compound & case & theory & remark & result \\
\hline
amorphous SiO2 with 4.1 OH per nm² & bis(ethylcyclopentadienyl)ruthenium adsorbed on a full inhibitor layer of bis(dimethylamino)dimethylsilane (bound by SiMe2(NMe2)2 + H* → SiC4H12N* + C2H7N; 2.1 per nm²), less one molecule per cell,, 1.45 nm² cell & transition-state theory on ωB97M-V//r2SCAN+rVV10 & not checked against measurements; one patch of a glass that a learned potential made; the reference layer relaxed to a lower form; the slab has a lower form; with estimated vibrations & Arrhenius activation energy of molecular desorption at 250 °C 1.00 eV; log10 of the molecular desorption rate constant in s⁻¹ at 150 °C 6.3; log10 of the molecular desorption rate constant in s⁻¹ at 250 °C 8.6; log10 of the molecular desorption rate constant in s⁻¹ at 350 °C 10.1 \\
amorphous Si3N4 with 4.3 NH2 and 4.3 NH per nm², carrying the product of N-H* + Mo(NtBu)2(NMe2)2 → N-Mo(NtBu)2(NMe2)* + HNMe2 & H2 adsorbed, A = 2.33 nm² per cell & transition-state theory on r2SCAN+rVV10 & not checked against measurements; one patch of a glass that a learned potential made; the slab has a lower form & Arrhenius activation energy of molecular desorption at 250 °C 0.00 eV; log10 of the desorption prefactor of the molecularly adsorbed species in s⁻¹ at 250 °C 12.9; log10 of the molecular desorption rate constant in s⁻¹ at 150 °C 12.9; log10 of the molecular desorption rate constant in s⁻¹ at 250 °C 12.9; log10 of the molecular desorption rate constant in s⁻¹ at 350 °C 12.9; log10 of the molecular desorption rate constant in s⁻¹ at 450 °C 12.9 \\